Simulation summary

When rhombohedral ordered MnZr0.5Ti0.5O3 (space group R3) is calculated with mBJ, the largest spin moment on one atom is 4.580 μB.
We ran GGA-PBEsol on monoclinic ordered Sc0.6Ga0.4N (space group C2/m) (under biaxial strain of -0.75% in the (001) plane) (remark: doubtful) and found that its mean electron effective mass is 0.45 m_e.
We ran PET-OMat-S (machine-learned potential) on tetragonal CoMnK2F6 (space group P4/mmm) (remark: not the ground state; without LO-TO splitting) and found that its highest zone-center phonon frequency is 433 cm-1.
We ran GGA-PBE on cubic InCoFeMn (space group F-43m) and found that its density of states within about 0.2 eV of the Fermi level is 1.265 states/eV per atom, its mean Fermi velocity is 1.763 10⁵ m/s, its spin polarisation near the Fermi level is -25.24 % and its largest spin moment on one atom is 2.551 μB.
We ran r²SCAN on rhombohedral NbHfCN (space group R3m) and found that its density of states within about 0.2 eV of the Fermi level is 0.324 states/eV per atom and its mean Fermi velocity is 6.781 10⁵ m/s.
When HfSSe (space group P3m1) is calculated with PBE+D3(BJ), the static dielectric constant is 35.4. In the lab, HfSSe (CdI2 type, P-3m1) shows a static permittivity of 37 (in the basal plane, 298 K, infrared reflectance).
When cubic LaSrAgTeO6 (space group F-43m) is calculated with MACE-MPA-0 (machine-learned potential), the lowest optical phonon at the zone centre (negative if imaginary) is -243.2 cm⁻¹.
We ran GGA-PBE on orthorhombic ZnCdCa (space group Ima2) (under biaxial strain of -3% in the (001) plane) and found that its computed band gap is 0.00 eV.
When Pd3Ni5Ge2Si2 (space group P3m1) is calculated with GGA-PBE, the computed band gap is 0.00 eV.
When a 2D form of PbCl2 is calculated with GGA-PBEsol, the mean distance to the nearest neighbour is 2.893 Å, the height between the outermost atoms is 2.988 Å, the lattice constant a is 4.290 Å and the mean distance from the Cl site to its 3 nearest neighbours is 2.893 Å.
We ran LDA on hexagonal ordered Si0.5Sn0.5 (space group P6_3mc) (under biaxial strain of -0.5% in the (0001) plane) and found that its volume is 26.0 Å³/atom.
We ran GGA-PBE on rhombohedral Li2SbNbO6 (space group R-3) ([0001] axis strained uniaxially by -0.75%) and found that its energy relative to the unstrained cell is 0.306 meV/atom and its uniaxial stress, positive in tension is -1.151 GPa.
We ran LDA on monoclinic ordered In0.5Ga0.25Al0.25Sb0.25As0.75 (space group Cm) ([100] axis strained uniaxially by -3%) and found that its volume is 26.0 Å³/atom.
When 2H-SnS2 (+1.5% [11-20]/[1-100] shear strain) is calculated with PET-MAD-S 1.6+D3(BJ) (machine-learned potential), the energy relative to the unstrained cell is 0.709 meV/atom and the shear stress is 0.657 GPa.
We ran AM05 on cubic Mn3Fe (space group Pm-3m) (remark: doubtful) and found that its computed band gap is 0.00 eV.
When tetragonal SnZnPt6 (space group P4/mmm) ([001] axis strained uniaxially by +1.2%) is calculated with GGA-PBE, the volume is 16.0 Å³/atom.
We ran EAM (force field) on rhombohedral Al2Cu3Ni2 (space group R3m) (under biaxial strain of -2% in the (0001) plane) (remark: doubtful: it relaxed to a cell whose proportions differ from the given one's by over 8%) and found that its volume is 12.5 Å³/atom.
When Ba3ZrTi2O9 (space group Pmm2) is calculated with GGA-PBE, the mean electron effective mass is 0.77 m_e.
When monoclinic Zn5HgS4Se2 (space group Cm) ((001) plane strained biaxially by +1.5%, remaining dimensions unchanged) is calculated with r²SCAN, the hole mass (harmonic mean over directions) is 0.434 m_e, the energy relative to the unstrained cell is 4.817 meV/atom and the mean in-plane stress, positive in tension is 2.305 GPa.
When orthorhombic ordered PbS0.25Se0.75 (space group Pmm2) is calculated with GW (G0W0 from PBE) (remark: doubtful: the step to a band edge, which was taken from another method's bands, may not hold here), the computed band gap is 0.51 eV.
We ran r²SCAN on cubic AuBr (space group Fm-3m) and found that its density is 9.688 g/cm³, its mean distance to the nearest neighbour is 2.874 Å, its lattice constant a is 5.747 Å and its mean distance from the Au site to its 6 nearest neighbours is 2.874 Å. When AuBr (phase not stated) is measured, the density is 7.9 g/cm³.
We ran GGA-PBEsol on tetragonal Ir2Pb2O5 (space group P4/mmm) and found that its formation energy is -0.61 eV/atom.
When Ga4Al2P5Sb (space group Pm) (on the lattice of Ga4Al2As5Sb) is calculated with GGA-PBEsol, the mean distance to the nearest neighbour is 2.447 Å and the mean distance from the P site to its 4 nearest neighbours is 2.460 Å.
We ran PBE+D3(BJ) on a 2D form of GeAsSe and found that its ionization energy is 5.62 eV.